First-principles data

Compound; Symmetry; Functional; Static dielectric constant
Ga4SrSe7; C2/c, no. 15; r²SCAN; 11.2